{"compound": "amorphous SiO2 with 4.1 OH per nm²", "system": "etch step (*O)SiF3 + HCl(g) → *OH + SiClF3(g) (HCl breaking the last Si-O back bond; once the site has reacted with 1 HF), at a site where one Si atom starts bonded to F at 1.56, F at 1.57, F at 1.57, O at 1.59 Å, 1.45 nm² cell", "method": "RPBE//r2SCAN+rVV10", "remark": "not checked against measurements; one patch of a glass that a learned potential made; one site of one small amorphous model; the surface is metastable, as it has a lower form", "adsorption energy before reaction (negative if bound) [eV]": 0.01, "reaction energy (from the separated reactants to the separated products) [eV]": -0.04, "reaction energy (from the separated reactants to the separated products, at the best site found) [eV]": -0.08, "reaction energy (from the separated reactants to the adsorbed products, before desorption) [eV]": 0.28, "desorption energy of the gaseous product [eV]": -0.31}